formula, symmetry, system, functional, energy relative to the unstrained cell [meV/atom], "mean in-plane stress, positive in tension [GPa]"
GaAlBAs3, P3m1, "+3% biaxial strain in the (11-20) plane, other dimensions held", LDA, 22.36, 5.696